Computed values

| crystal | space group | method | shear modulus G [GPa] | Young's modulus E [GPa] |
|---|---|---|---|---|
| orthorhombic GaCuMn | Imma | r2SCAN | 78 | 189 |
| NaBiTc2O6 | Pmn21 | r2SCAN+rVV10 | 78 | 205 |
| orthorhombic Fe$_4$Mn | Fmmm | r2SCAN | 47 | 123 |
| RbLiAg2Cl4 | I222 | r2SCAN+rVV10 | 9 | 25 |
| Mn3Al5 | I4/mmm | r2SCAN | 86 | 200 |
| monoclinic ScFe$_3$O$_6$ | Cm | r2SCAN+U | 59 | 156 |
| monoclinic Ga$_4$FeNaO$_8$ | Pm | r2SCAN+U | 73 | 193 |
| Co3Se4 | P-31m | r2SCAN | 49 | 122 |
| orthorhombic Cu$_3$Ag$_4$F$_{10}$ | Immm | r2SCAN+U | 10 | 29 |
| tetragonal ordered Mn$_3$Ge$_{0.5}$Si$_{0.5}$ | P4/mmm | r2SCAN | 93 | 228 |
| hexagonal GaPd$_6$Sb$_2$ | P$\bar{6}$2m | r2SCAN | 38 | 105 |
| Co2Ga3 | P-3m1 | r2SCAN | 76 | 193 |